Simulation summary

According to r2SCAN with spin-orbit coupling, CdCu2Se2SiTe2 in C2 has a valley splitting of the valence edge in r2SCAN of 0.000 meV.